Calculated properties

the reaction H2* → 2 H* on Rh(111) precovered with 11.9 F per nm² (1.01 nm² cell) was studied in harmonic transition-state theory on RPBE//rev-vdW-DF2 (remark: the saddle has no imaginary mode on a rigid slab; the saddle is mainly another motion than the bond's breaking), where its log10(k_1/s⁻¹), forward step, T = 200 °C equals 4.2, its log10(k_1/s⁻¹), forward step, T = 300 °C equals 5.6, its log10(k_1/s⁻¹), forward step, T = 400 °C equals 6.7, its log10 of the backward rate constant in site⁻¹ s⁻¹ at 300 °C and unit coverages equals 13.1 and its log10(s_r) at 300 °C, with s_r the reactive sticking coefficient without blocking by the layer equals -10.1.

the reaction Ir(hfac)(CO)2* → Ir(hfac)(CO)* + CO* on Ir(111) precovered with 23.0 B per nm² (1.61 nm² cell, hfac: hexafluoroacetylacetonate) was studied in harmonic transition-state theory on optB88-vdW//rev-vdW-DF2 (remark: the same calculation in rev-vdW-DF2 missed its lab check on clean surfaces' barriers; the surface itself rearranges; the layer rearranges into a higher form than its reference, and a lower one may exist; the layer has a lower arrangement that the search missed; the search may have missed a lower arrangement of the layer; may be too fast, as any rise to the separated fragments isn't counted), where its log10(k_1/s⁻¹), forward step, T = 200 °C equals 5.9, its log10(k_1/s⁻¹), forward step, T = 300 °C equals 7.3 and its log10(k_1/s⁻¹), forward step, T = 400 °C equals 8.4.

Within harmonic transition-state theory on rev-vdW-DF2, HCOOH(ads) → COOH(ads) + H(ads) on Mo(321) at a CH2CHCH2 precoverage of 2.7 nm⁻² (slab cell with a surface area of 1.11 nm²) (remark: this method missed its lab check on clean surfaces' barriers; the barrier may be too high, as the path starts above the reactants' lowest state) is found to have a log10(k_1/s⁻¹), forward step, T = 200 °C of 7.7, a log10(k_1/s⁻¹), forward step, T = 300 °C of 8.7, a log10(k_1/s⁻¹), forward step, T = 400 °C of 9.4 and a log10 of the backward rate constant in site⁻¹ s⁻¹ at 300 °C and unit coverages of 3.1.

Within harmonic transition-state theory on rev-vdW-DF2, the reaction Ru(CH2CHCH2)2(cod)* → Ru(CH2CHCH2)(CH2CHCH)(cod)* + H* on Ru(0001) precovered with 10.1 H per nm² (1.59 nm² cell, cod: 1,5-cyclooctadiene) (remark: this method missed its lab check on clean surfaces' barriers; the search may have missed a lower arrangement of the layer; the barrier may be too low, as DFT didn't follow the whole path; may be too fast, as any rise to the separated fragments isn't counted) is found to have a log10(k_1/s⁻¹), forward step, T = 200 °C of 11.5, a log10(k_1/s⁻¹), forward step, T = 300 °C of 11.6 and a log10(k_1/s⁻¹), forward step, T = 400 °C of 11.7.